| Formula | System | Functional | Remark | Result |
|---|---|---|---|---|
| Cl/α-cristobalite SiO₂(101) at a coverage of 4.9 nm⁻² | etch step (*O)3SiCl + HF(g) + NH3(g) → (*O)2SiClF + *OH + NH3(g) (HF breaking the Si-O back bond, with NH3 as the proton's relay), 1.63 nm² cell | HSE06-D3(BJ)//r2SCAN+rVV10 | r2SCAN+rVV10 missed its lab check on barriers | ΔE‡ relative to the adsorbed reactants 0.76 eV; barrier height relative to the separated reactants -0.15 eV; reverse activation barrier with respect to the adsorbed final state 0.22 eV |
| NH₂/NH-terminated β-Si₃N₄(0001) (6.0 NH₂/nm², 6.0 NH/nm²) | etch step (*N)SnF3 + HF(g) + H2O(g) → *NH + H2O(g) + SnF4(g) (HF breaking the last Sn-N back bond, with H2O as the proton's relay; once the site has reacted with 2 HF; Sn in place of the reacting Si atom; the site also has a dative bond to *NH; the site also has a dative bond to *NH2), 1.50 nm² cell | HSE06-D3(BJ)//r2SCAN+rVV10 | r2SCAN+rVV10 missed its lab check on barriers; a higher saddle may lie on the way; a proton is already shared or passed in the adsorbed state; the saddle covers only part of the step | ΔE‡ relative to the adsorbed reactants 1.60 eV |
| Ge(111) with one H bonded to every outermost Ge atom | etch step (*Ge)3Ge(NH2) + HCl(g) → (*Ge)2GeCl(NH2) + *GeH (HCl breaking the Ge-Ge back bond), 1.25 nm² cell | RPBE//r2SCAN+rVV10 | r2SCAN+rVV10 missed its lab check on barriers; a higher saddle may lie on the way | intrinsic barrier from the adsorbed state 2.05 eV; TS energy relative to separated reactants 1.82 eV; reverse activation barrier, Ea,rev 0.92 eV |